First-principles data

We ran r2SCAN meta-GGA on Ni12SiB5 [Immm] and found that its imaginary part of the interband dielectric function at 0.5 eV is 122, its imaginary part of the interband dielectric function at 0.75 eV is 77, its imaginary part of the interband dielectric function at 1 eV is 45, its imaginary part of the interband dielectric function at 1.25 eV is 32, its imaginary part of the interband dielectric function at 1.5 eV is 26 and its imaginary part of the interband dielectric function at 2 eV is 20.

We ran r2SCAN+rVV10 on Tl3P11 [Cm] and found that its ΔEf is 0.03 eV/atom.

We ran r2SCAN+rVV10 on HgY5Se4 [I4/m] and found that its shortest Y–Se bond length is 2.89 angstrom and its shortest Y–Hg bond length is 2.91 angstrom.

We ran r2SCAN+U on NaMoO5P [C2/c] and found that its shortest P–O bond length is 1.54 angstrom, its shortest Mo–O bond length is 1.90 angstrom and its shortest Na–O bond length is 2.29 angstrom.